Crystal & Space group & Case & Method & Remark & Result \\
\hline
Sr3NiAs2O9 & P-3m1 & - & r2SCAN+SOC & - & net spin moment 0.13 Bohr magnetons per atom \\
TiPd$_{2}$ & I4/mmm, #139 & +1.5% [100] uniaxial strain & r²SCAN & - & V/N 15.2 Å³ per atom \\
Ag2TcFCl5 & I4mm & on the lattice of K2TcFCl5 & TASK & - & electronic density of states near the Fermi level (within about 0.2 eV) 1.006 states/eV per atom \\
Fe$_{2}$Si & P$\bar{3}$m1, #164 & +1.6% [0001] uniaxial strain & PBEsol+DMFT & - & highest long-lived on-site d-electron moment in the paramagnetic (PM) phase 2.310 μB; largest instantaneous d-shell magnetic moment 2.579 μB \\
WPd$_{3}$Cu$_{2}$ & P4/mmm, #123 & -2% equibiaxial strain in (001) & EAM (force field) & - & V/N 14.4 Å³ per atom \\
La$_{2}$Ir$_{3}$CuGa$_{4}$ & P$\bar{4}$m2, #115 & -1% equibiaxial strain in (110) & PBEsol & doubtful & energy difference ΔE with respect to the unstrained lattice 1.085 meV/atom \\
Ga$_{3}$SbSe$_{2}$Te$_{4}$ & Pm, #6 & - & Hartree-Fock & - & median optical transition energy 8.799 eV \\
TaCu$_{2}$Al & P6$_{3}$/mmc, #194 & - & PBEsol & - & V/N 13.9 Å³ per atom \\